First-principles data

When an O atom (bonded to 3 Ga; 2.92 Å from the defect) at an O vacancy (charge +2; the missing O was bonded to 1 In, 2 Ga and 1 Zn; nearest metals Ga at 2.1 Å, In at 2.2 Å, Ga at 2.3 Å, Zn at 2.4 Å and Ga at 3.6 Å) in amorphous InGaZnO4 quenched at 270 K/ps is calculated with DFT-r2SCAN (remark: such values missed their lab check; a learned potential made the glass), the ¹⁷O QCC (C_Q) is 6.02 MHz and the EFG tensor asymmetry is 0.20. We ran transition-state theory on optB88-vdW//r2SCAN+rVV10 on the reaction MoO2Cl2 → MoO2Cl2* (between the inhibitors) at a full inhibitor layer of butylamine (bound by BuNH2 → C4H10N* + ½ H2; 5.9 per nm²) on bare Mo(110) (1.54 nm² cell, gas at 10 Pa) (remark: not checked against measurements; from a constrained structure, not a true saddle; the adsorbed precursor is ionized, so this holds only at about one per cell; the inhibitors move aside, over an unknown barrier; the top may be a constrained point on the way into the layer; with estimated vibrations) and found that its log10(k/s⁻¹) from the adsorbed state at 400 °C is -5.2. We ran r2SCAN-D4//ωB97X-D3(BJ) on the gas-phase dissociative electron attachment e⁻ + WCl5(SMe2) → WCl4(SMe2) + Cl⁻ (remark: not checked against measurements) and found that its thermochemical threshold at 0 K is -0.74 eV. When wurtzite GaN with Zn on 16.7% of the cation sites and Zr on 16.7% of the cation sites ((0001) film at +2% biaxial strain, one quasi-random Ga32Zn8Zr8N48 cell) is calculated with r2SCAN+rVV10, the effective coordination number of Ga is 3.9, the average bond distance of Ga to its bonded neighbors is 1.968 Å, the effective coordination number of Zn is 3.9, the average bond distance of Zn to its bonded neighbors is 2.054 Å, the effective coordination number of Zr is 4.0 and the average bond distance of Zr to its bonded neighbors is 2.082 Å. We ran harmonic transition-state theory on rev-vdW-DF2 on the reaction Ru(cymene)(chd)* → Ru(cyclo[C(C(CH3)2)CHCHC(CH3)CHCH])(chd)* + H* on Ru(0001) precovered with 5.7 NH per nm² (1.59 nm² cell, chd: 1,3-cyclohexadiene, cymene: p-cymene) (remark: this method missed its lab check on clean surfaces' barriers; the barrier may be too high, as the path starts above the reactants' lowest state; may be too fast, as any rise to the separated fragments isn't counted) and found that its log₁₀ of the forward rate constant kf (s⁻¹) at 200 °C is 6.6, its log₁₀ of the forward rate constant kf (s⁻¹) at 300 °C is 7.6 and its log₁₀ of the forward rate constant kf (s⁻¹) at 400 °C is 8.4. When S_i in gold (Fm-3m) is calculated with DFT-PBEsol (remark: not checked against measurements; may not be converged with the cell's size), the ΔEf relative to the most stable S site is 1.34 eV. We ran DFT-PBEsol on the band of the antisymmetric C-H stretch of CH3 bonded to C (5 modes per cell) at the reacting site after the step N-H* + Hf(NEtMe)4 → N-Hf(NEtMe)3* + HNEtMe on α-cristobalite SiO2(101) with 4.9 NH2 per nm² (1.6 nm² cell) (remark: not checked against measurements; one of several forms of this termination; the product may have lower forms; rough, from few k-points) and found that its IR band intensity per simulation cell (sum over both field directions parallel to the surface) is 100 km/mol. When gaseous Ge(O)Me2 (name: dimethyloxogermanium) is calculated with binary-encounter-Bethe (BEB) theory on Hartree-Fock orbitals with an ωB97M-V threshold (remark: not checked against measurements), the total cross section for ionization by electron impact at 70 eV is 10.4 Å², the total cross section for ionization by electron impact at 100 eV is 10.2 Å², the total cross section for ionization by electron impact at 200 eV is 8.14 Å², the total cross section for ionization by electron impact at 500 eV is 4.79 Å² and the total cross section for ionization by electron impact at 1000 eV is 2.90 Å². When a single Cu adatom on Cu(111) with Ga in a quarter of its top layer is calculated with DFT-PBEsol (remark: not checked against measurements; the added element's arrangement is assumed), the Ea for hopping along the fast-diffusion direction is 0.183 eV. We ran DFT-HSE06 on Os on C's site in C (Fd-3m) (in its lowest form at each charge) and found that its (0/-1) charge transition level above the VBM at -1.5% hydrostatic volume change is 5.120 eV, its (0/-1) charge transition level above the VBM at +1.5% hydrostatic volume change is 5.064 eV, its thermodynamic transition level 0/-1 above the valence band edge for -2% biaxial strain on (001), in the most stable defect orientation is 4.984 eV, its defect level E(0/-1) − Ev in the most stable orientation, uniaxially stressed along [110] to -1% strain is 5.033 eV and its defect level E(0/-1) − Ev in the most stable orientation, uniaxially stressed along [110] to +1% strain is 4.983 eV. We ran r2SCAN-D4//ωB97X-D3(BJ) on the gas-phase dissociative electron attachment e⁻ + TaCl(NH2) → Ta(NH2) + Cl⁻ (remark: not checked against measurements; a ground state's spin is unsure) and found that its thermochemical threshold at 0 K is 1.54 eV. We ran DFT-HSE06 on Tc_i in diamond cubic silicon (charge 0, spin 1/2, about D2d symmetry, nucleus: Tc with 10 Si at 2.43 to 2.74 Å, part of the defect and with the most spin) (remark: not checked against measurements; sensitive to the k-mesh; rough, as it's sensitive to the k-mesh) and found that its quadrupole coupling eQVzz/h of ⁹⁹Tc is -22.6 MHz and its asymmetry parameter of the electric-field-gradient (EFG) tensor is 0.00. We ran CCSD(T)//ωB97X-D3(BJ) on F atom elimination from CoHF2 upon gas-phase electron capture to leave the CoHF⁻ anion (remark: not checked against measurements; spin-contaminated) and found that its thermochemical threshold at 0 K is 2.21 eV. When the process H2O + GeH(OH)2(GeH3) → GeH4 + GeH(OH)3 in the aqueous phase (non-ionized species at 1 mol·L⁻¹ in pure water, solvent not modeled explicitly) is calculated with ωB97M-V/SMD//B3LYP-D4 (remark: checked against only a few measurements), the ΔG at 25 °C is -21.0 kJ mol⁻¹ and the electronic reaction energy is -4.1 kJ mol⁻¹. We ran DFT-r2SCAN on an O atom (bonded to 1 In and 3 Ga at 1.90 to 2.50 Å) in amorphous indium gallium oxide with an atomic In:Ga ratio of 3:1 (defect-free, melt-quenched sample 2) (remark: such values missed their lab check; a learned potential made the glass) and found that its ¹⁷O QCC (C_Q) is 4.48 MHz and its EFG tensor asymmetry is 0.76. When a free-standing (111) nanofilm (thickness 2.36 nm) of scandium trialuminide (Pm-3m) (10 ML, T = 300 K, I ∥ [1-21]) is calculated with PBEsol on rescaled r2SCAN geometries (remark: not checked against measurements), the Sharvin conductance per unit width is 12.0 G₀/nm, the ballistic conductance normalised to cross-sectional area is 0.395 ×10¹⁵ S/m², the conductance per unit cross section relative to bulk in the ballistic limit is 0.696 and the conductivity relative to bulk at the same constant relaxation time is 0.419. We ran r2SCAN-D4/SMD//B3LYP-D4 on Si–Ge bond cleavage in SiH2(OH)-Ge(SiH3)3 (a cluster model of SiGe) by F⁻ in aqueous solution (with 3 extra explicit water molecules and 1 M etchant, via an associative route) (remark: this method missed its lab check) and found that its Gibbs free energy of the reactant complex relative to the separated reactants at 25 °C is 11.2 kJ mol⁻¹, its G(TS1) − G(separated reactants) for Si–F formation at 25 °C is 34.6 kJ mol⁻¹, its G(first intermediate, adduct) − G(separated reactants) at 25 °C is 12.9 kJ mol⁻¹, its relative free energy of TS2 at 25 °C (Si-Ge cleavage, separated reactants taken as zero) is 42.0 kJ mol⁻¹, its ΔG of the second intermediate vs. separated reactants (bond broken, new group bound to the center, 25 °C) is -9.6 kJ mol⁻¹ and its Gibbs energy ΔG of transition state 3 (hydrogen transfer step) with respect to infinitely separated reactants at 25 °C is 0.1 kJ mol⁻¹. When LuCd3 (Cmcm) (after r2SCAN structural relaxation, unit cell with c < a < b) is calculated with PBEsol + Boltzmann transport with a constant mean free path (remark: the same calculation in r2SCAN missed its lab check; the mean Hall coefficient's sign depends on the scattering that is assumed), the low-field Hall coefficient R0 for H ∥ a at T = 295 K is -0.817 ×10⁻¹⁰ m³/C, the ordinary RH at 295 K (H ∥ b, low-field limit, negative if electron-like) is 0.390 ×10⁻¹⁰ m³/C, the ordinary Hall coefficient R0 in the low-field limit (T = 295 K, H ∥ c, negative for electrons) is 2.10 ×10⁻¹⁰ m³/C and the ordinary Hall effect (OHE) coefficient averaged over orientations at 295 K (weak field, negative for electrons) is 0.557 ×10⁻¹⁰ m³/C. We ran r2SCAN with HSE06 band edges on Fe_Al in sapphire (aluminum oxide) (under the most favourable growth conditions for the dopant, Δμ_Fe = -0.74 eV and Δμ_Al = -4.77 eV relative to the elemental phases) (remark: an unsure finite-size correction; not checked against measurements) and found that its formation energy in the -3 charge state with the Fermi level at the valence band maximum is 21.17 eV. When Ni_In in bixbyite indium(III) oxide (Ia-3) (charge 0, spin 1/2, on the In site with 6 O at a mean 2.18 Å, about Ci symmetry) is calculated with PBEsol on HSE06 geometries, the net unpaired spin on all indium atoms combined is 0.02 electrons, the net unpaired spin on all nickel atoms combined is 0.73 electrons and the net unpaired spin on all oxygen atoms combined is 0.24 electrons. When MoCl5 adsorbed on a full inhibitor layer of (dimethylamino)trimethylsilane (bound by SiMe3(NMe2) + H* → SiC3H9* + C2H7N; 3.4 per nm²) on a-TiO2 (4.1 OH/nm²) (simulation cell cross-section 1.46 nm²) is calculated with rev-vdW-DF2//r2SCAN+rVV10 (remark: not checked against measurements; one patch of a glass that a learned potential made), the adsorption energy for molecular (undissociated) adsorption, negative if favorable is -0.50 eV. When R3m-structured InGaZnO4 with 7.7×10²⁰ W atoms per cubic centimeter in place of 6.25% of its In atoms (crystal with Ga and Zn in separate layers, periodic array of neutral dopants, at the undoped r2SCAN lattice, site symmetry 3m, no spin-orbit coupling) is calculated with TASK on r2SCAN geometries (remark: not checked against measurements; dopant states pin the Fermi level, so the carrier count is an estimate), the EF − EC is 0.442 eV. We ran r2SCAN ΔSCF on r2SCAN+rVV10 geometries on an O atom (bonded to H and C, and to Si of the surface) of intact adsorbed MeOH on uncovered (111) face of CoSi2 with a terminal silicon–cobalt–silicon trilayer (adsorbate coverage of 0.91 per nm²) (remark: not checked against measurements) and found that its core-level O 1s binding-energy shift (relative to O bonded to H and C in gaseous MeOH, after adding the adsorbate-free surface's work function) is 0.42 eV, its initial-state part of the O 1s shift (relative to O bonded to H and C in gaseous MeOH, after adding the adsorbate-free surface's work function) is 3.89 eV and its final-state (screening) part of the O 1s shift (relative to O bonded to H and C in gaseous MeOH, after adding the adsorbate-free surface's work function) is -3.47 eV. When gaseous Ga(NMe2) (name: (dimethylamido)gallium) is calculated with PBE0-D3(BJ)//ωB97X-D3(BJ), the vertical IE is 7.84 eV. When a H_i-H_i pair in monoclinic hafnia (P21/c) (total magnetic moment 1 μB for q = -1 and 0 μB for q = -2, metastable configuration at q = -2) is calculated with DFT-r2SCAN (remark: one charge is never the lowest (negative U); the pair isn't bound at some charges; such values missed their lab check), the structural relaxation energy of the q = -1 state from the atomic positions of the q = -2 state is 2.29 eV and the structural relaxation energy of the q = -2 state from the atomic positions of the q = -1 state is 1.95 eV. We ran r2SCAN+rVV10 on the reaction O-H* + Hf(OiPr)4 → O-Hf(OiPr)3* + iPrOH (Hf(OiPr)4 = tetraisopropoxohafnium) on β-Si3N4(0001) with 6.0 OH and 6.0 NH per nm² (1.50 nm² cell) (remark: the slab has a lower form) and found that its H–O separation at the saddle point for the bond that forms is 1.23 Å, its Hf–O separation at the saddle point for the bond that forms is 2.24 Å, its dTS(O–H) of the bond cleaved in the reaction is 1.19 Å, its dTS(Hf–O) of the bond cleaved in the reaction is 2.08 Å, its lower limit of the transition-state imaginary frequency is 953 1/cm and its zero-point energy correction to the transition-state energy relative to the separated reactants is -0.03 eV. We ran transition-state theory on rev-vdW-DF2//r2SCAN+rVV10 on the reaction [C6H5N]H* + MoCp2H2 → [C6H5N]MoH(C5H5)2* + H2 (MoCp2H2 = bis(cyclopentadienyl)dihydridomolybdenum) at a full inhibitor layer of aniline (bound by aniline → C6H6N* + ½ H2; 4.5 per nm²), less one molecule per cell, on clean TiN(100) (1.78 nm² supercell, gas pressure 10 Pa) (remark: not checked against measurements; a higher saddle may lie on the way; a spectator ligand has slipped on or left its metal; an unconfirmed saddle; other bonds change too; with estimated vibrations) and found that its log10 kr (reverse reaction, kr in s⁻¹) at 250 °C is -3.9. We ran ωB97X-D3(BJ) on the product complex of the gas-phase reaction Hf(MeCp)2(CH3)2 + HOSiH2OSiH2OH → Hf(OSiH2OSiH2OH)(MeCp)(CH3)2 + MeCpH (singlet; second reactant: a molecular model of a pair of neighbouring silanols; surface modeled: silica; MeCpH: 1-methylcyclopentadiene) and found that its Hf–C distance (bond broken in the reaction) is 4.07 Å, its Hf-C MBO (bond broken on reaction) is 0.03, its H–O distance (bond broken in the reaction) is 3.00 Å, its H-O MBO (bond broken on reaction) is 0.00, its Hf-O bond distance (bond that forms during the reaction) is 2.01 Å and its Mayer bond index of the Hf-O bond that the reaction creates is 0.85. We ran DFT-PBEsol on tantalum nitride (P-6m2) (structure type WC, shear plane (10-11), shear direction [-12-10], other σij = 0) (remark: the same calculation in r2SCAN missed its lab check) and found that its ideal shear strength (first maximum of the true stress) is 31.3 GPa. We ran r2SCAN on r2SCAN+rVV10 geometries on a surface Rh atom (bonded to 9 Rh, and to Cl and Hf of the adsorbate; 0.1 Å above the adsorbate-free surface's top heavy atom; one of 2 alike) beside the adsorbed product of the step HfCl4 → HfCl3* + Cl* on bare (111)-oriented rhodium surface (adsorbate coverage of 1.01 per nm²) (remark: the product may have lower forms) and found that its ground-state q_Bader(Rh) is -0.06 e and its final-state Bader charge of Rh, including the core-hole charge is -0.15 e. We ran LAK on cubic titanium carbide (at the r2SCAN equilibrium geometry) and found that its ⟨vF⟩ is 7.35 ×10⁵ m/s. When InGaZnO4 (R3m) with H on 2.78% of the O sites (1.4×10²¹ cm⁻³) (crystal with Ga and Zn in separate layers, periodic array of neutral dopants, site beside 1 Ga and 3 Zn, at the undoped r2SCAN lattice, site symmetry m, no spin-orbit coupling) is calculated with DFT-r2SCAN (remark: not checked against measurements), the shift of the valence band maximum on doping, referenced to the host atomic cores is -0.127 eV, the spectral weight retained by the valence band edge is 78 %, the VBM weight on H is 0.0 %, the conduction-band shift ΔEc relative to the undoped crystal, aligned at the host cores is 0.182 eV, the spectral weight PKm(k) of the conduction band edge state is 91 % and the H character of the CBM is 2.4 %.